ωB97M-V//ωB97X-D3(BJ) predicts that the gas-phase dissociation CH2OMe⁺ → CH3OCH + H⁺ (parent molecule: methoxymethyl radical) (remark: not checked against measurements) has a ΔE_diss(0 K) of 9.89 eV.

ωB97M-V//ωB97X-D3(BJ) predicts that the gas-phase dissociation MoCl2Br⁺ → MoClBr⁺ + Cl (remark: not checked against measurements) has a ΔE_diss(0 K) of 3.52 eV.

ωB97M-V//ωB97X-D3(BJ) gives anion dissociation (HSO2⁻ → S(O)H + O⁻, gas phase) (remark: not checked against measurements) a ΔE_diss(0 K) of 4.83 eV.

ωB97M-V//ωB97X-D3(BJ) predicts that the gas-phase dissociation Ni(EtCp)H⁺ → Ni(EtCp)⁺ + H (remark: not checked against measurements; a ground state's spin is unsure) has a ΔE_diss(0 K) of 1.91 eV.

ωB97M-V//ωB97X-D3(BJ) gives gas-phase elimination of atomic oxygen from IrO(OH)2⁺ yielding Ir(OH)2⁺ (remark: not checked against measurements; includes a large, rough spin-orbit shift) a ΔE_diss(0 K) of 3.89 eV.

ωB97M-V//ωB97X-D3(BJ) gives the gas-phase dissociation ZnEt(OH)⁺ → ZnEt + OH⁺ (remark: not checked against measurements) a ΔE_diss(0 K) of 7.95 eV.

ωB97M-V//ωB97X-D3(BJ) gives the gas-phase dissociation Hf(NH2)2(NMe2)⁺ → Hf(NH2)2 + NMe2⁺ (remark: not checked against measurements; the spin-orbit correction may lower a closed shell slightly too much; a ground state's spin is unsure; the ion is taken intact, though it has a lower isomer) a ΔE_diss(0 K) of 6.95 eV.

ωB97M-V//ωB97X-D3(BJ) predicts that gas-phase elimination of atomic bromine from SnH3Br⁺ yielding SnH3⁺ (remark: not checked against measurements) has a ΔE_diss(0 K) of 0.93 eV.

ωB97M-V//ωB97X-D3(BJ) predicts that the Zr(OH)2⁻ + O dissociation channel of isolated ZrO(OH)2⁻ (remark: not checked against measurements) has a ΔE_diss(0 K) of 7.86 eV.

ωB97M-V//ωB97X-D3(BJ) predicts that the reaction W(C6H6)2⁺(g) → W(C6H6)(g) + C6H6⁺(g) (remark: not checked against measurements; a ground state's spin is unsure) has a ΔE_diss(0 K) of 8.06 eV.

ωB97M-V//ωB97X-D3(BJ) predicts that the gas-phase dissociation SeEtCl⁻ → SeCl + C2H5⁻ (remark: not checked against measurements) has a ΔE_diss(0 K) of 4.27 eV.

ωB97M-V//ωB97X-D3(BJ) predicts that the gas-phase dissociation InMe2(Me-amd)⁺ → InMe2⁺ + Me-amd (Me-amd: N,N'-dimethylacetamidinato) (remark: not checked against measurements) has a ΔE_diss(0 K) of 2.30 eV.

ωB97M-V//ωB97X-D3(BJ) predicts that the gas-phase dissociation Sn(dmamp)2⁺ → Sn(dmamp)⁺ + dmamp (dmamp: 1-dimethylamino-2-methyl-2-propoxo) (remark: not checked against measurements) has a ΔE_diss(0 K) of 2.67 eV.

ωB97M-V//ωB97X-D3(BJ) predicts that the gas-phase dissociation AlCl3(PH3)⁻ → AlCl2(PH3)⁻ (as loosely held pieces) + Cl (remark: not checked against measurements) has a ΔE_diss(0 K) of 3.82 eV.

ωB97M-V//ωB97X-D3(BJ) predicts that the gas-phase dissociation Ti(NH2)2(NMe2)2⁻ → Ti(NH2)2(NMe2) + NMe2⁻ (remark: not checked against measurements) has a ΔE_diss(0 K) of 3.06 eV.

ωB97M-V//ωB97X-D3(BJ) gives the gas-phase dissociation ScH(vinyl)2⁺ (rearranged) → Sc(vinyl)2⁺ + H (remark: not checked against measurements) a ΔE_diss(0 K) of 2.87 eV.